1. gas-phase electron-impact dissociative ionization e + NbFCl → NbF⁺ + Cl + 2e: r²SCAN-D4//ωB97X-D3(BJ) (remark: not checked against measurements) 0 K thermochemical threshold energy 12.50 eV
2. the gas-phase reaction V(OtBu)4 + H2O → V(OH)(OtBu)3 + tBuOH: r²SCAN-D4//PBE0-D3(BJ) (remark: not checked against measurements) ΔH_rxn at 298 K 20.7 kJ/mol
3. individual Mo adatom on Ti(0001) at +1.5% (tensile) in-plane biaxial strain: DFT-PBEsol (remark: functionals disagree on its spin) nearest Ti neighbor distance at the minimum-energy binding site 2.35 Å, had at the global-minimum site (zero at the clean surface's outermost atom) 1.50 Å, absolute Hirshfeld spin moment of the adatom at its most stable site 0.01 μ_B
4. aqueous [LaF(H2O)8]²⁺, capped square antiprismatic, singlet: ωB97M-V/SMD//B3LYP-D4 with 12 explicit outer waters sum of IAO charges on the outer-shell water molecules 0.42 e
5. Nb(110) with 3.3 F per nm² on its terrace, etch step *NbF3 + *F → NbF4(g) (the Nb is an adatom, and takes F from the terrace), 1.23 nm² cell: transition-state theory on r²SCAN+rVV10 (remark: not checked against measurements; a higher saddle may lie on the way; the initial surface has a lower form; the products lie above the transition state) log10[k(25 °C)/s⁻¹] for crossing the barrier 6.2, log10[k(250 °C)/s⁻¹] for crossing the barrier 9.4, log10[k(600 °C)/s⁻¹] for crossing the barrier 11.1
6. hydroxylated ZrO2(-111) in the monoclinic phase, with 4.5 bridging OH/nm², reaction HfCp(OMe)3 → Hf(C5H5)(OMe)2* + OMe* (with one of the surface's OH pulled off it and onto the Hf; HfCp(OMe)3 = (cyclopentadienyl)trimethoxohafnium), in-plane cell area 1.33 nm²: optB88-vdW//r²SCAN+rVV10 (remark: r2SCAN+rVV10 missed its lab check on barriers; includes a rearrangement of the surface) activation barrier relative to the adsorbed state 1.14 eV
7. alpha-Al2O3, substitutional P on the Al site (PAl), most favourable atomic arrangement for each defect charge: DD-r²SCAN (remark: the supercell may bias an open shell's anisotropy; not checked against measurements) lowest eigenvalue of the elastic dipole tensor in charge state -1, with the Fermi level at the VBM (positive for lattice expansion) 9.9 eV, P2 (principal elastic dipole components ordered P1 ≤ P2 ≤ P3, positive = expansive), q = -1, EF = E_VBM 22.4 eV, P_max(q = -1, EF = E_VBM), largest eigenvalue of the elastic dipole tensor (positive = expansion) 22.4 eV
8. reaction Ru(C2H5)Cp(CO)* → RuCp(CO)* + C2H5* on Ru(10-15): RPBE//rev-vdW-DF2 (remark: this method puts whole depositions too far uphill) energy change of the surface reaction, each species adsorbed on its own -0.83 eV